SevenNet-l3i5 (machine-learned potential) predicts that orthorhombic NbWAl2Rh2 in Imm2 has a wavenumber of the lowest-lying optical phonon at the Brillouin zone centre (negative if imaginary) of 44.99 1/cm. PET-OMAD-S (machine-learned potential) predicts that tetragonal Ge3SnSe2Te2 in P4/mmm has a wavenumber of the lowest-lying optical phonon at the Brillouin zone centre (negative if imaginary) of -112.2 1/cm. HSE06 predicts that Ti2HfC in P63/mmc has a wavenumber of the lowest-lying optical phonon at the Brillouin zone centre (negative if imaginary) of 35.78 1/cm. PBEsol gives cubic CdFeIr2 in Fm-3m a wavenumber of the lowest-lying optical phonon at the Brillouin zone centre (negative if imaginary) of 134.0 1/cm. PET-OMat-S (machine-learned potential) gives monoclinic Ge5SnS5Se in Pm a wavenumber of the lowest-lying optical phonon at the Brillouin zone centre (negative if imaginary) of 52.64 1/cm. PBEsol gives an atomically thin sheet of ZnCl2 (+1.5% in-plane biaxial strain) a wavenumber of the lowest-lying optical phonon at the Brillouin zone centre (negative if imaginary) of 123.8 1/cm. MACE-MPA-0 (machine-learned potential) gives tetragonal Ag4Zn5Al in P4/mmm a wavenumber of the lowest-lying optical phonon at the Brillouin zone centre (negative if imaginary) of 27.78 1/cm. PBEsol predicts that CdSnP2 in P-4m2 has a wavenumber of the lowest-lying optical phonon at the Brillouin zone centre (negative if imaginary) of 55.97 1/cm, a spectral reflectance at 589 nm of 32.54 %, a real part of the complex refractive index at 589 nm of 3.455, an extinction coefficient κ (λ = 589 nm) of 0.800, a real part of the complex refractive index at 193 nm of 1.178 and an extinction coefficient κ (λ = 193 nm) of 2.505. As measured, CdSnP2 (chalcopyrite, I-42d) has a refractive index of 3.1 (at 1600 nm). AM05 predicts that hexagonal LaGa2 in P6/mmm (under biaxial strain of -3.6% in the (11-20) plane) has a wavenumber of the lowest-lying optical phonon at the Brillouin zone centre (negative if imaginary) of 67.25 1/cm. Stillinger-Weber (force field) predicts that tetragonal Zn5STe4 in I-4 has a wavenumber of the lowest-lying optical phonon at the Brillouin zone centre (negative if imaginary) of 85.35 1/cm. PET-OMat-S (machine-learned potential) predicts that hexagonal Hf6P2As in P-62m has a wavenumber of the lowest-lying optical phonon at the Brillouin zone centre (negative if imaginary) of 54.82 1/cm. PET-OMat-S (machine-learned potential) predicts that monoclinic PdCr2Te4 in C2/m (remark: not the ground state) has a wavenumber of the lowest-lying optical phonon at the Brillouin zone centre (negative if imaginary) of 62.94 1/cm. Stillinger-Weber (force field) gives Cd6S3SeTe2 in Cm a wavenumber of the lowest-lying optical phonon at the Brillouin zone centre (negative if imaginary) of 59.85 1/cm. PET-OMat-S (machine-learned potential) gives cubic NiAl2 in Fm-3m (with the lattice vectors of NiSi2) a wavenumber of the lowest-lying optical phonon at the Brillouin zone centre (negative if imaginary) of 335.9 1/cm. MACE-MPA-0 (machine-learned potential) predicts that Sc4Co2Cu in R-3m has a wavenumber of the lowest-lying optical phonon at the Brillouin zone centre (negative if imaginary) of 95.29 1/cm. SevenNet-0 (machine-learned potential) gives tetragonal MnFe3S4 in P-42m a wavenumber of the lowest-lying optical phonon at the Brillouin zone centre (negative if imaginary) of 99.92 1/cm. r2SCAN gives cubic Bi3AlO in Pm-3m a wavenumber of the lowest-lying optical phonon at the Brillouin zone centre (negative if imaginary) of -88.44 1/cm. SevenNet-0 (machine-learned potential) gives trigonal PbZn5Te6 in P3m1 a wavenumber of the lowest-lying optical phonon at the Brillouin zone centre (negative if imaginary) of 13.62 1/cm. SevenNet-l3i5 (machine-learned potential) gives NiAgAl4 in P4/mmm a wavenumber of the lowest-lying optical phonon at the Brillouin zone centre (negative if imaginary) of 110.7 1/cm. PBEsol predicts that monoclinic Ge3STe2 in Cm has a wavenumber of the lowest-lying optical phonon at the Brillouin zone centre (negative if imaginary) of 50.31 1/cm. MACE-MPA-0 (machine-learned potential) predicts that monoclinic RbNaZnTe2 in C2/c has a wavenumber of the lowest-lying optical phonon at the Brillouin zone centre (negative if imaginary) of 23.41 1/cm. SevenNet-0 (machine-learned potential) predicts that monoclinic Nb3PtO8 in Cm has a wavenumber of the lowest-lying optical phonon at the Brillouin zone centre (negative if imaginary) of -80.16 1/cm. PBEsol predicts that rhombohedral Sc4PtCu2Ga in R-3m has a wavenumber of the lowest-lying optical phonon at the Brillouin zone centre (negative if imaginary) of 63.05 1/cm. MACE-MPA-0 (machine-learned potential) gives orthorhombic Ta2AgCo3Ni2 in Cmmm a wavenumber of the lowest-lying optical phonon at the Brillouin zone centre (negative if imaginary) of 102.7 1/cm. PBEsol predicts that orthorhombic Ni5In2 in Cccm has a wavenumber of the lowest-lying optical phonon at the Brillouin zone centre (negative if imaginary) of 63.96 1/cm. SevenNet-l3i5 (machine-learned potential) predicts that trigonal CsPdO6I in P312 has a wavenumber of the lowest-lying optical phonon at the Brillouin zone centre (negative if imaginary) of 43.82 1/cm. MACE-MPA-0 (machine-learned potential) predicts that CsRbAgBi in P21/m has a wavenumber of the lowest-lying optical phonon at the Brillouin zone centre (negative if imaginary) of 33.11 1/cm. LDA gives orthorhombic TiSiO4 in Cmmm a wavenumber of the lowest-lying optical phonon at the Brillouin zone centre (negative if imaginary) of 137.0 1/cm. PBEsol gives tetragonal TaPt6Ga in P4/mmm a wavenumber of the lowest-lying optical phonon at the Brillouin zone centre (negative if imaginary) of 78.73 1/cm. PET-OMAD-S (machine-learned potential) predicts that orthorhombic Ti5Al3 in Cmmm has a wavenumber of the lowest-lying optical phonon at the Brillouin zone centre (negative if imaginary) of 122.9 1/cm. rVV10 gives C8H5NiS5 in P21 a wavenumber of the lowest-lying optical phonon at the Brillouin zone centre (negative if imaginary) of 22.36 1/cm. MACE-MPA-0 (machine-learned potential) gives rhombohedral PtPd2Ge4 in R-3m a wavenumber of the lowest-lying optical phonon at the Brillouin zone centre (negative if imaginary) of 35.10 1/cm.